{"formula": "HfPdCu", "sg": "P4/mmm", "xc": "r²SCAN+SOC", "density of states within about 0.2 eV of the Fermi energy [states/eV per atom]": 0.410}
{"formula": "CoHfAs (100)", "sg": "No. 62", "case": "9.6 Å thick film", "xc": "r²SCAN", "density of states within about 0.2 eV of the Fermi energy [states/eV per atom]": 0.606}
{"formula": "FeB-type HfSi (001)", "case": "10.4 Å thick film", "xc": "r²SCAN", "density of states within about 0.2 eV of the Fermi energy [states/eV per atom]": 0.574}
{"formula": "V4WRu", "sg": "Cmmm", "case": "(100) surface, 4.2 Å film", "xc": "r²SCAN+SOC", "density of states within about 0.2 eV of the Fermi energy [states/eV per atom]": 1.358}
{"formula": "PdCo4Sc5 (110)", "sg": "No. 123", "case": "6.5 Å thick film", "xc": "PBEsol", "density of states within about 0.2 eV of the Fermi energy [states/eV per atom]": 0.927}
{"formula": "Zn3Pd", "sg": "No. 221", "xc": "HSE06", "density of states within about 0.2 eV of the Fermi energy [states/eV per atom]": 0.236, "mean carrier speed at the Fermi energy [10⁵ m/s]": 14.07}
{"formula": "CuSr2 (101)", "sg": "No. 140", "case": "7.7 Å thick film", "xc": "r²SCAN+SOC", "density of states within about 0.2 eV of the Fermi energy [states/eV per atom]": 0.716}
{"formula": "Ti3WNi2", "sg": "P4/mmm", "case": "(110) surface, 6.6 Å film", "xc": "PBEsol", "density of states within about 0.2 eV of the Fermi energy [states/eV per atom]": 1.365}
{"formula": "Cu7Ag2 (11-20)", "sg": "No. 162", "case": "6.8 Å thick film", "xc": "PBEsol", "remark": "doubtful", "density of states within about 0.2 eV of the Fermi energy [states/eV per atom]": 0.371}
{"formula": "BaPb3", "sg": "R-3m", "case": "(0001) surface, 5.7 Å film", "xc": "LDA", "density of states within about 0.2 eV of the Fermi energy [states/eV per atom]": 0.519}
{"formula": "Ir3Rh", "sg": "Pm-3m", "case": "(111) surface, 4.4 Å film", "xc": "PBEsol", "remark": "doubtful", "density of states within about 0.2 eV of the Fermi energy [states/eV per atom]": 1.330}
{"formula": "CoZrGe (010)", "sg": "No. 62", "case": "7.8 Å thick film", "xc": "HSEsol", "density of states within about 0.2 eV of the Fermi energy [states/eV per atom]": 0.507}
{"formula": "Ag5Al", "sg": "Cmmm", "case": "(010) surface, 18.1 Å film", "xc": "HSE06", "remark": "doubtful", "density of states within about 0.2 eV of the Fermi energy [states/eV per atom]": 0.265}
{"formula": "Al3Co (0001)", "sg": "No. 194", "case": "11.2 Å thick film", "xc": "rVV10", "density of states within about 0.2 eV of the Fermi energy [states/eV per atom]": 0.599}
{"formula": "Co4PtNi", "sg": "Pmm2", "case": "(110) surface, 8.2 Å film", "xc": "r²SCAN", "density of states within about 0.2 eV of the Fermi energy [states/eV per atom]": 0.859, "near-E_F spin polarization [%]": -65.48, "largest single-site spin moment (m_max) [μ_B]": 2.112}
{"formula": "PtY3Mg3Si2 (10-10)", "sg": "No. 189", "case": "6.2 Å thick film", "xc": "r²SCAN", "density of states within about 0.2 eV of the Fermi energy [states/eV per atom]": 0.402}
{"formula": "Mo5Ta4Ti", "sg": "No. 123", "xc": "r²SCAN+SOC", "density of states within about 0.2 eV of the Fermi energy [states/eV per atom]": 0.886}
{"formula": "RhPd", "case": "(11-20) film, about 10 Å thick, with Au for the outermost Pd", "xc": "N12", "density of states within about 0.2 eV of the Fermi energy [states/eV per atom]": 1.679}
{"formula": "Hf5RhSb2", "sg": "I4/mcm", "case": "(101) surface, 12.2 Å film", "xc": "HSE06", "density of states within about 0.2 eV of the Fermi energy [states/eV per atom]": 0.638}
{"formula": "PdAu2Zn6", "sg": "C2/m", "xc": "PBEsol", "density of states within about 0.2 eV of the Fermi energy [states/eV per atom]": 0.204}
{"formula": "Sn2Ru (100)", "sg": "No. 140", "case": "12.7 Å thick film", "xc": "HSE06", "density of states within about 0.2 eV of the Fermi energy [states/eV per atom]": 0.517}
{"formula": "ZnPt4Hf2Mg (10-10)", "sg": "No. 166", "case": "6.5 Å thick film", "xc": "HSE06", "density of states within about 0.2 eV of the Fermi energy [states/eV per atom]": 0.350}
{"formula": "ZnMoZrHf (110)", "sg": "No. 99", "case": "4.8 Å thick film", "xc": "r²SCAN", "density of states within about 0.2 eV of the Fermi energy [states/eV per atom]": 0.847}
{"formula": "GaIrRuCr (110)", "sg": "No. 216", "case": "10.5 Å thick film", "xc": "PBEsol", "remark": "not the ground state", "density of states within about 0.2 eV of the Fermi energy [states/eV per atom]": 1.008, "near-E_F spin polarization [%]": 49.30, "largest single-site spin moment (m_max) [μ_B]": 2.171}
{"formula": "Fe2La3B2N3 (100)", "sg": "No. 139", "case": "3.6 Å thick film", "xc": "LDA", "density of states within about 0.2 eV of the Fermi energy [states/eV per atom]": 0.678, "near-E_F spin polarization [%]": -1.94, "largest single-site spin moment (m_max) [μ_B]": 2.689}
{"formula": "MoVP2 (10-10)", "sg": "No. 164", "case": "8.1 Å thick film", "xc": "MS1", "density of states within about 0.2 eV of the Fermi energy [states/eV per atom]": 0.676}
{"formula": "V2Pt3Se5Te5", "sg": "Cm", "case": "sheet, 2 layers", "xc": "r²SCAN+D3(BJ)", "density of states within about 0.2 eV of the Fermi energy [states/eV per atom]": 0.199, "near-E_F spin polarization [%]": 30.42, "largest single-site spin moment (m_max) [μ_B]": 1.374}
{"formula": "YCa4Se5 (001)", "sg": "No. 139", "case": "14.6 Å thick film", "xc": "HSE06", "density of states within about 0.2 eV of the Fermi energy [states/eV per atom]": 0.141}
{"formula": "Ga5Co2Sr (100)", "sg": "No. 71", "case": "5.9 Å thick film", "xc": "HSE12", "density of states within about 0.2 eV of the Fermi energy [states/eV per atom]": 0.318}
{"formula": "Hf3Si2 (101)", "sg": "No. 127", "case": "4.8 Å thick film", "xc": "r²SCAN", "density of states within about 0.2 eV of the Fermi energy [states/eV per atom]": 0.805}
{"formula": "Pd4IrMg5 (110)", "sg": "No. 123", "case": "9.0 Å thick film", "xc": "r²SCAN", "remark": "doubtful", "density of states within about 0.2 eV of the Fermi energy [states/eV per atom]": 0.412}
{"formula": "BaGa5", "sg": "P6/mmm", "case": "(11-20) surface, 9.1 Å film", "xc": "r²SCAN+SOC", "remark": "doubtful", "density of states within about 0.2 eV of the Fermi energy [states/eV per atom]": 0.419}